Q: What does RPBE//r2SCAN+rVV10 give for the reaction O-SnBr3* + H2O → O-SnBr2(OH)* + HBr (co-reactant's ligand exchange; following O-H* + SnBr4 → O-SnBr3* + HBr; the grafted Sn is bonded to one O and one OH of the surface) on hydroxylated bixbyite In2O3(111), with 3.4 bridging OH per nm² (1.78 nm² cell) (remark: not checked against measurements)?
A: The E_ads of the unreacted molecule (negative = bound) is -0.45 eV, the energy of the separated products relative to the separated reactants is 0.65 eV, the E(adsorbed products) − E(separated reactants), before desorption is 0.74 eV and the E_des of the gaseous product is -0.09 eV.

Q: What does r2SCAN on HSE06 geometries give for a rhodium substitutional on hafnium in monoclinic HfO₂ [P2₁/c, #14] (charge -2, spin 1/2, about C1 symmetry, nucleus: O with 3 Hf at 2.10 to 2.21 Å and 1 Rh at 2.18 Å, 2.18 Å from the atom with the most spin)?
A: The e²qQ/h for ¹⁷O is -2.40 MHz and the integrated spin magnetization in the atom's Voronoi volume is 0.011 electrons.

Q: What does r2SCAN give for (101̄0) cleavage of GaP [P6₃mc, #186] (wurtzite, cleaved across the 2.22 Å interlayer spacing, mixed Ga/P termination on both faces)?
A: The traction at a rigid opening displacement of 0.15 Å is 10.6 GPa, the traction at a rigid opening displacement of 0.3 Å is 16.1 GPa, the traction at a rigid opening displacement of 0.45 Å is 18.3 GPa, the traction at a rigid opening displacement of 0.55 Å is 18.6 GPa, the traction at a rigid opening displacement of 0.6 Å is 18.5 GPa and the traction at a rigid opening displacement of 0.8 Å is 17.0 GPa.

Task: estimate the HSE06 ΔSCF on r2SCAN+rVV10 geometries result for a Ta atom (bonded to 5 N, and to F of the surface) of intact adsorbed Ta(NMe2)5 on Si(100)-(2×1), with one F on each dimer atom (coverage 0.85 per nm²) (remark: its lab check passed, but had no case like this; its calibration, in a metal, may not carry over; at best metastable, as a reacted form is lower; less sure for a transition metal in a compound).
Answer: binding energy Eb of the tantalum 4f7/2 level with respect to the vacuum level of the surface without adsorbates (calibrated to one measured line) 30.81 eV

Task: estimate the r2SCAN result for Hf diffusing along the Cu(111)/TiN(111) CSL interface (N termination) (lattices matched 4:3 by surface cells, in-plane rotation 30°, TiN lattice strained to fit by -2.4% and -2.4%) (remark: this method missed its lab check; an idealized interface; may depend on the cell's width).
Answer: change in diffusion activation energy from bulk to boundary (direction of lowest activation energy) 2.16 eV and activation energy in the easiest direction minus the bulk value, plus the segregation energy -0.64 eV

Q: What does RPBE//rev-vdW-DF2 give for dissociation of adsorbed N₂H₄ into 2 adsorbed NH₂ on Rh(111) at a F precoverage of 11.9 nm⁻² (1.01 nm² of surface per periodic cell) (remark: any barrier to entering the layer is left out)?
A: The ETS − E(gas-phase reactant) is 0.40 eV.

Task: estimate the r2SCAN+rVV10 result for the reaction Mg-O + H2 → Mg-H + H-O of one molecule with one Mg-O bond in amorphous MgSiO3 (at one 2.03 Å bond picked as typical, with the attacked Mg bonded to 5 O, and the leaving O to 1 Si and 2 Mg at angles of 121° and 124° to the bond, with the molecule beside it, before it reacts) (remark: a learned potential made the glass).
Answer: distance of the departing oxygen atom from the attacked magnesium atom 2.04 Å, Mg–H distance (attacked atom to the molecule's attacking atom) 2.55 Å, distance between the attacking H of the molecule and the transferred H 0.75 Å and distance between the leaving-group oxygen and the transferring hydrogen 2.36 Å

Task: estimate the transition-state theory on r2SCAN+rVV10 result for the etch step (*Ge)2(*GeH)Ge(NH2) + HCl(g) → (*Ge)2GeCl(NH2) + *GeH2 (HCl breaking the Ge-Ge dimer bond) on H-Ge(100) surface (2×1, 1 H on each dimer atom) (computational cell spanning 1.28 nm² in the surface plane) (remark: this method missed its lab check on barriers; a higher saddle may lie on the way; a proton is already shared or passed in the adsorbed state).
Answer: log10 of the rate constant in s⁻¹ for passage from the adsorbed state through the TS at 25 °C -13.8, log10 of the rate constant in s⁻¹ for passage from the adsorbed state through the TS at 250 °C -2.1 and log10 of the rate constant in s⁻¹ for passage from the adsorbed state through the TS at 600 °C 4.2

Q: What does HISS + one-dimensional multiphonon theory with HSE06 coupling give for N on O's site in cubic Y2O3 [Ia-3] (net spin 0 μB at charge +1 and 1 μB at charge 0) (remark: one charge is never the lowest (negative U); the spin is unsure; a lower electronic state was found; the carrier changes its orbital on the way; one vibration describes it poorly; the host also self-traps holes; such values missed their lab check badly, and real capture can be far faster)?
A: The σp (direct multiphonon, 300 K, q = 0) is 4.8e-15 cm².

Q: What does HSE06 on r2SCAN geometries give for an O atom (bonded to 2 Ga and 1 Zn at 1.86 to 2.00 Å) in amorphous phase of In-Ga-Zn-O with 1:4:1 cation stoichiometry (pristine, quenched model 6) (remark: such values missed their lab check; a learned potential made the glass)?
A: The electric quadrupole coupling constant C_Q of the O-17 nucleus is 5.18 MHz.

Task: estimate the r2SCAN result for Ta interstitial in a-Ni₅₀Zr₅₀ (inserted into the largest voids, then relaxed, average over sites) (remark: not checked against measurements; a learned potential made the glass).
Answer: dissolution energy relative to bulk Ta 0.62 eV and solution energy at the saddle point of the lowest-barrier hop, relative to bulk Ta 1.97 eV

Task: estimate the HSE06 result for hydrogen interstitial defect in a-In-Zn-O, In/Zn = 1/3 (153-atom supercell, sample 7, EF at the CBM, referenced to ½H₂) (remark: a learned potential made the glass; the activation energy is too high, to judge by measurements).
Answer: E_f + Em (lowest formation energy, long-range migration barrier), q = +1 -0.12 eV

Task: estimate the r2SCAN+rVV10 result for the reaction W-O + H2O → W-OH + H-O of one molecule with one W-O bond in a-WO₃ (at the top of the reaction barrier for one typical 1.83 Å bond, first shell of attacked W: 6 O, of departing O: 2 W, starting angle at O 112°) (remark: a learned potential made the glass; its cells are open ones, with large voids; the attacked bond doesn't fully break).
Answer: imaginary vibrational frequency with the remaining glass atoms frozen 954 cm⁻¹, distance of the departing oxygen atom from the attacked tungsten atom 2.03 Å, W–O_mol distance at the attacked W 2.10 Å, distance d(O–H) between the molecule's O and the H being transferred 1.27 Å and distance between the leaving-group oxygen and the transferring hydrogen 1.16 Å

Task: estimate the binary-encounter-Bethe (BEB) theory on G0W0 levels//ωB97X-D3(BJ) result for gaseous NiH(acac) (name: (acetylacetonato)hydridonickel) (remark: not checked against measurements).
Answer: ionization rate constant Kiz for Maxwellian electrons at Te = 2 eV 4.3e-16 m³/s, ionization rate constant Kiz for Maxwellian electrons at Te = 3 eV 3.3e-15 m³/s, ionization rate constant Kiz for Maxwellian electrons at Te = 5 eV 2.2e-14 m³/s and ionization rate constant Kiz for Maxwellian electrons at Te = 10 eV 1.2e-13 m³/s

Q: What does r2SCAN give for a Zn atom (neighbours O at 1.95, 1.97, 2.01 and 2.14 Å; nearest metal In at 3.12 Å) in amorphous indium zinc oxide with an atomic In:Zn ratio of 2:1 (pristine, quenched model 7) (remark: not checked against measurements; a learned potential made the glass)?
A: The initial-state Zn 1s core-level binding energy shift relative to the Zn average in the defect-free film is 0.10 eV.

Q: What does r2SCAN+rVV10 give for a short-circuited Pt(001)/BaTiO₃(001)/Pt(001) capacitor with a tetragonal P4mm film (17 cation planes, BaO-terminated, fcc Pt strained to the film, abrupt single-domain model, Pb in place of all the outermost cations at the top interface, polarized away from the top interface) (remark: not checked against measurements)?
A: The normal component of the electric field within the film (negative if directed against the polarisation) is 1.0 MV/cm.